DFT results

Task: estimate the LAK on r2SCAN geometries result for heavily doped GaP (F-43m) with 3.12% substitution of Ga by Si ([Si] = 7.7×10²⁰ cm⁻³) (neutral dopants in a periodic supercell, undoped r2SCAN lattice parameters, without SOC) (remark: not checked against measurements; the sampled k-points may miss some valleys).
Answer: Fermi level above the conduction band edge 0.202 eV

Task: estimate the LAK on r2SCAN geometries result for heavily doped GaP (F-43m) with 3.12% substitution of P by S ([S] = 7.7×10²⁰ cm⁻³) (neutral dopants in a periodic supercell, undoped r2SCAN lattice parameters, without SOC) (remark: not checked against measurements).
Answer: Fermi level above the conduction band edge (undoped host with as many electrons in rigid bands) 0.212 eV and density of states at the Fermi level (undoped host with as many electrons in rigid bands) 5.9e+21 per eV per cm³

Q: What does TASK on r2SCAN geometries give for orthorhombic Pmc2₁ MgZnO2 with Sb at 1.3×10²¹ cm⁻³ on 6.25% of Zn sites (chemically ordered alloy, supercell of neutral dopants, lattice constants from undoped r2SCAN, m dopant site, SOC not included) (remark: not checked against measurements; another form is close in energy, and other methods may prefer it; the band is ill-defined, so it's taken as rigid; the Fermi level is uncertain; dopant states pin the Fermi level, so the carrier count is an estimate)?
A: The Fermi level above the conduction band edge is 0.695 eV.

Q: What does TASK on r2SCAN geometries give for Cl-doped anatase TiO2 (I41/amd) with 1.56% of the O sites substituted (9.1×10²⁰ cm⁻³) (neutral dopants repeated periodically, r2SCAN lattice constants of the undoped host, site symmetry m (Cs), SOC neglected) (remark: not checked against measurements; another form is close in energy, and other methods may prefer it)?
A: The Fermi level above the conduction band edge is 0.286 eV.